Calculated properties

| Formula | Symmetry | System | Theory | Remark | Result |
|---|---|---|---|---|---|
| GaS (gallium monosulfide) | R-3m | Ti(Ga) defect, dopant: Ti, 25% | LDA | doubtful | net spin magnetic moment per cell 0.002 μ_B; highest spin moment of any atom 0.001 μ_B |
| Ag3In2GaSe6 | C2 | Pb(In) defect (site 1 of 3), 1-in-4 replacement | HSE06 | doubtful: a missing or small moment may come from starting with too little spin, or none | calculated widest DOS gap near the Fermi level EF 0.849 eV; calculated gap between the highest occupied and lowest unoccupied levels 0.000 eV; net spin magnetic moment per cell 0.000 μ_B; highest spin moment of any atom 0.000 μ_B |
| orthorhombic lead dichloride | - | Tl(Pb) defect, 1-in-8 replacement | TASK | - | net spin magnetic moment per cell 1 μ_B; highest spin moment of any atom 0.274 μ_B |
| Sr2Mo12PS15 | R3 | - | LDA | - | density of states within about 0.4 eV of the Fermi energy 0.511 states/eV per atom |
| Mg2Al3GaTe8 | C2 | - | r²SCAN | - | effective mass of electrons 0.45 mₑ |
| Ru3Co2Al5 | P2/m | - | optB88-vdW | - | density of states within about 0.4 eV of the Fermi energy 0.696 states/eV per atom |
| Ag3Zn3Ga2 | C2/m | (010) face, 6.8 Å thick | r²SCAN | - | density of states within about 0.2 eV of the Fermi energy 0.257 states/eV per atom |
| Cd2HgTe3 | Cc | (010) face, 20.7 Å thick | r²SCAN | - | electron affinity χ 4.38 eV |